First-principles data

AuIn3O6 in P-1, #2
functional: r2SCAN
net spin moment: 0.0 Bohr magnetons per atom

Mg2NiO3 in Immm, #71
functional: r²SCAN+rVV10
net spin moment: 0.0 Bohr magnetons per atom